r²SCAN+rVV10 gives the band of the torsion of OH bonded to Hf (mixed with the motion of the slab's own bonds; one mode per cell) at the reacting site after the step O-Hf(C5H5)2Cl* + H2O → O-Hf(C5H5)2(OH)* + HCl (earlier: HfCp2Cl2 binds at O-H and loses Cl as HCl) on Q³ α-cristobalite SiO<sub>2</sub>(101) surface (4.9 SiOH nm⁻²) (1.6 nm² surface cell) (remark: such values missed their lab check in r2SCAN+rVV10; the product may have lower forms; less sure, as it couples to atoms that were held) a ν̃_harm of 576 1/cm and a harmonic wavenumber after deuteration (H → D) of 429 1/cm.